DFT results

crystal  case  functional  remark  core-level Cl 2p3/2 binding-energy shift (relative to Cl bonded to Hf in gaseous HfCl4, after adding the adsorbate-free surface's work function) [eV]
uncovered (0001) face of cobalt  Cl atom (in Cl3Hf; bonded to Hf, and to Co of the surface) of the adsorbed product of the step HfCl4 → HfCl3* + Cl*, coverage 1.19 × 10¹⁴ cm⁻²  PBEsol ΔSCF on r²SCAN+rVV10 geometries  not checked against measurements; the product may have lower forms  -2.17